Computed values

a-SiO₂ (4.1 OH/nm²), surface O atom (bonded to Si, and to W of the adsorbate; 0.4 Å below the adsorbate-free surface's top heavy atom; one of 3 alike) beside the adsorbed product of the step O-H* + (O)2WF4* → (O)3WF3* + HF (earlier: WF6 binds at O-H and loses F as HF, then the grafted group loses F as HF to another O-H), surface coverage 0.69 nm⁻² by r²SCAN+rVV10 (remark: one small patch, and a learned potential made the glass; the surface is metastable, as it has a lower form; the product may have lower forms) => O–Si bond length 1.64 Å, oxygen–tungsten bond distance to the adsorbate 1.90 Å